RbLiCdS2 (C2/m)
functional: HISS
theoretical Eg^dir: 3.371 eV
reciprocal of the direction-averaged inverse hole effective mass: 0.879 m_e

tetragonal WO3 (P4/ncc), Rh substituting for W, 12.5% Rh
functional: TM
remark: doubtful: the moment doesn't fit the electron count, so bands are partly filled on this k-mesh
total spin magnetic moment of the cell: 1.694 Bohr magnetons
largest local spin magnetic moment μ_spin: 0.673 Bohr magnetons

(001)-oriented CHf2Ni surface (Cmcm), 6.7 Å thick
functional: DFT-PBEsol
electron work function: 3.62 eV

Rh2In5 (C2/m), (110) surface, 11.1 Å film
functional: DFT-r2SCAN
mean nearest-neighbour distance: 2.688 Å
separation of the film's two opposite outermost atomic planes: 9.395 Å
separation of the closest pair of atoms: 2.555 Å

CCuNS (P63mc), Rh substituting for Cu, 25% Rh-doped
functional: DFT-r2SCAN
remark: doubtful
mean nearest-neighbor distance dNN of the dopant site: 2.134 Å

Ge2OSc4 (I4/mmm), Al substituting for Ge, 1 out of 10
functional: r2SCAN+SOC
density of states within about 0.4 eV of the Fermi energy: 0.744 states/eV per atom

stannite-type CdCu2SiTe4
functional: TASK
theoretical maximum bandgap in the neighbourhood of the Fermi energy: 1.139 eV
theoretical gap between the highest occupied and lowest unoccupied levels: 1.139 eV

In2NiPd9 (P4/mmm), Cu substituting for Pd (site 3 of 4), 1 out of 18
functional: DFT-PBEsol
substitution energy E_sub: 0.24 eV

(100)-oriented Al6Ti surface (C2/m), 9.5 Å thick
functional: HSEsol
theoretical energy band gap: 0.00 eV

Ir5Rh (Amm2), (110) surface, 4.6 Å film
functional: GAM
remark: doubtful
density of states within about 0.2 eV of the Fermi energy: 1.679 states/eV per atom

(11-20)-oriented BiInSn surface (P3m1), 8.5 Å thick
functional: DFT-HSE06
electron work function: 4.12 eV

(010)-oriented GeO4Si surface (Cmmm), 12.3 Å thick
functional: SevenNet-l3i5 (machine-learned potential)
γ_surf: 1.04 J/m^2